DFT results

lanthanum gallium bromide LaGa2Br5 [C2/c] by r2SCAN+rVV10 → mean La Bader volume 21.9 Å^3, mean Ga Bader volume 23.9 Å^3, mean Br Bader volume 39.9 Å^3
CaMo6Te6 [P-6] by r2SCAN+rVV10 → mean Ca Bader volume 15.1 Å^3, mean Mo Bader volume 15.3 Å^3, mean Te Bader volume 36.7 Å^3
LaYAg2Bi4 intermetallic [P4mm] by r2SCAN+rVV10 → mean La Bader volume 23.6 Å^3, mean Y Bader volume 17.5 Å^3, mean Ag Bader volume 21.6 Å^3, mean Bi Bader volume 32.9 Å^3
AsPO5 [P212121] by DFT (r2SCAN) → mean As Bader volume 5.5 Å^3, mean P Bader volume 2.7 Å^3, mean O Bader volume 13.5 Å^3
C22H18CuN2O18Yb2 [P-1] by r2SCAN+rVV10 → mean N Bader volume 12.3 Å^3, mean H Bader volume 5.2 Å^3, mean Yb Bader volume 11.9 Å^3, mean Cu Bader volume 10.0 Å^3, mean C Bader volume 7.8 Å^3, mean O Bader volume 16.2 Å^3
Ag2AuSn intermetallic [I-4m2] by DFT (r2SCAN) → mean Ag Bader volume 17.5 Å^3, mean Au Bader volume 21.5 Å^3, mean Sn Bader volume 19.4 Å^3
K6I3Br2Cl [C2/m] by r2SCAN+rVV10 → mean K Bader volume 22.4 Å^3, mean I Bader volume 59.9 Å^3, mean Br Bader volume 48.9 Å^3, mean Cl Bader volume 42.6 Å^3
Nb4RuPt3 intermetallic [Pmmm] by DFT (r2SCAN) → mean Nb Bader volume 13.3 Å^3, mean Ru Bader volume 17.0 Å^3, mean Pt Bader volume 19.4 Å^3
alpha-FeMoO4 [C2/m] by r2SCAN+U → mean Fe Bader volume 9.4 Å^3, mean Mo Bader volume 9.3 Å^3, mean O Bader volume 14.2 Å^3
cesium cadmium nickel fluoride Cs4CdNi3F12 [R-3m] by r2SCAN+U → mean Cs Bader volume 31.5 Å^3, mean Cd Bader volume 14.1 Å^3, mean Ni Bader volume 8.8 Å^3, mean F Bader volume 14.0 Å^3
chromium platinum silicide CrPt2Si3 [Pmc21] by DFT (r2SCAN) → mean Cr Bader volume 10.3 Å^3, mean Pt Bader volume 19.4 Å^3, mean Si Bader volume 11.4 Å^3
ZrNb3Fe8 [R3m] by DFT (r2SCAN) → mean Zr Bader volume 13.6 Å^3, mean Nb Bader volume 15.5 Å^3, mean Fe Bader volume 13.5 Å^3
Ge14Si15P3 [P1] by DFT (r2SCAN) → mean Ge Bader volume 22.3 Å^3, mean Si Bader volume 18.8 Å^3, mean P Bader volume 25.6 Å^3
V2NiRh9 intermetallic [P4/mmm] by DFT (r2SCAN) → mean V Bader volume 9.0 Å^3, mean Ni Bader volume 10.6 Å^3, mean Rh Bader volume 14.6 Å^3
yttrium nickel germanide YNiGe [Pnma] by DFT (r2SCAN) → mean Y Bader volume 14.9 Å^3, mean Ni Bader volume 16.7 Å^3, mean Ge Bader volume 21.3 Å^3
Hf3Ga3Al2 intermetallic [Cmcm] by DFT (r2SCAN) → mean Hf Bader volume 16.3 Å^3, mean Ga Bader volume 22.7 Å^3, mean Al Bader volume 11.7 Å^3